Task: estimate the r2SCAN result for In<sub>2</sub>TeS<sub>2</sub> (space group R-3m).
Answer: density 5.36 g/cm3, ΔE vs. competing phases 116 meV per atom, energy of cohesion 3.14 eV per atom and density of states at the Fermi level 0.19 per eV per atom

Q: What does HSE06+D3 give for Ge<sub>2</sub>As<sub>2</sub>S<sub>6</sub>ClF (space group Cm)?
A: The calculated minimum direct band gap is 2.92 eV, the calculated band gap with SOC is 2.92 eV, the density is 2.95 g/cm3 and the ΔE vs. competing phases is 64 meV per atom.

Q: What does r2SCAN give for Pt<sub>3</sub>Ag (space group R-3m)?
A: The bulk modulus K is 221 GPa.

Q: What does r²SCAN+rVV10 give for Sr<sub>2</sub>Ir<sub>3</sub>O<sub>8</sub> (space group C2/m)?
A: The rigidity modulus is 39 GPa and the E-modulus is 106 GPa.

Q: What does r2SCAN give for cerium disilicide (space group P6/mmm)?
A: The atomic volume is 20.1 Å^3/atom.

Task: estimate the r2SCAN result for a (11-20)-oriented surface of ZrNbFe<sub>3</sub>Rh (space group R3m).
Answer: surface energy γ 2.43 J m⁻²

Task: estimate the r2SCAN result for Nb<sub>3</sub>Cu<sub>2</sub>Bi<sub>2</sub> (space group I4/mmm).
Answer: formation energy 0.08 eV per atom

Task: estimate the revTPSS result for Sc<sub>4</sub>Ir<sub>7</sub>As<sub>6</sub> (space group Im-3m).
Answer: density 12.19 g/cm3 and density of states at the Fermi level 0.35 per eV per atom

Task: estimate the r2SCAN result for a (101)-oriented surface of SrCa<sub>2</sub>AlO<sub>4</sub>F (space group I4/mcm) (remark: may be polar).
Answer: surface energy γ 1.77 J m⁻²

Q: What does r2SCAN give for Al2GeO5 (space group Pnma)?
A: The atomic volume is 11.0 Å^3/atom.

Q: What does r2SCAN give for neutral v<sub>Cu</sub> in TaPd<sub>2</sub>Cu (space group I4/mmm) (Cu-rich regime)?
A: The energy of formation is 1.00 eV.

Q: What does HSE06 give for RbGaTe<sub>2</sub> (space group I4/mcm)?
A: The calculated minimum direct band gap is 1.87 eV and the calculated band gap with SOC is 1.27 eV.

Task: estimate the r²SCAN+U result for Y<sub>7</sub>AlW<sub>8</sub>O<sub>32</sub> (space group P1).
Answer: formation energy -2.85 eV per atom

Task: estimate the r2SCAN result for a (111)-oriented surface of Y<sub>4</sub>Pd<sub>3</sub> (space group I-43d).
Answer: surface energy γ 1.17 J m⁻²

Q: What does r²SCAN+rVV10 give for GeB31P32 (space group P-43m)?
A: The formation energy is -0.44 eV per atom.

Q: What does r²SCAN+rVV10 give for Sr<sub>6</sub>Mg<sub>2</sub>As<sub>2</sub>Te<sub>5</sub> (space group R-3m)?
A: The rigidity modulus is 27 GPa and the E-modulus is 67 GPa.

Q: What does r2SCAN give for La4Sc4PSe10Br (space group P1)?
A: The density is 5.23 g/cm3, the ΔE vs. competing phases is 52 meV per atom and the energy of cohesion is 5.19 eV per atom.

Q: What does HSE06 give for CsCu2TaTe2S2 (space group Ama2)?
A: The calculated band gap is 2.20 eV.

Task: estimate the r²SCAN+rVV10 result for a (001)-oriented surface of MgZnP<sub>2</sub>Se<sub>6</sub> (space group P2<sub>1</sub>).
Answer: surface energy γ 0.41 J m⁻²

Q: What does HSE06 give for LiBaLaWO6 (space group P21)?
A: The atomic volume is 13.3 Å^3/atom.

Q: What does r2SCAN give for the (111) surface of Pd6Hg2B (space group Fm-3m)?
A: The work function φ is 4.65 eV.

Q: What does r²SCAN+rVV10 give for KLa<sub>3</sub>Eu<sub>2</sub> (space group P-3m1)?
A: The magnetization M is 0.00 μB/atom.

Q: What does a learned potential (on structures that it relaxed and DFT didn't) give for Tl<sub>2</sub>ZnO<sub>4</sub> (space group Fd-3m) (ion: O, by: vacancy, directions: 3)?
A: The O vacancy migration barrier for 3D diffusion (machine-learning potential) is 1.18 eV.

Task: estimate the r²SCAN+rVV10 result for a (001)-oriented surface of Sc<sub>4</sub>Hf<sub>9</sub>S<sub>24</sub> (space group C2/m).
Answer: surface energy γ 0.30 J m⁻²